Within transition-state theory on r2SCAN+rVV10 (no better than guessing on published processes), the initial uptake of tricarbonyl(trimethylenemethane)ruthenium with no inhibitor on bare ruthenium(0001) versus amorphous SiO₂, OH coverage 4.1 nm⁻² (precursor at 10 Pa) (remark: this method missed its lab check on sticking probabilities; first steps on ideal surfaces, not a film's selectivity; one patch of a glass that a learned potential made; the limits are for a further step that takes 1 s or no time; the reference surface relaxed to a lower form; the slab has a lower form; this approach missed its lab check on selectivity; uptake on Ru(0001) may be too high) is found to have a lower limit of log10 of the uptake rate on Ru(0001) over that on SiO2 (250 °C) of 7.3, a lower limit of log10 of the uptake rate on Ru(0001) over that on SiO2 (350 °C) of 7.0, a upper limit of log10 of the uptake rate on Ru(0001) over that on SiO2 (250 °C) of 8.8 and a upper limit of log10 of the uptake rate on Ru(0001) over that on SiO2 (350 °C) of 10.3.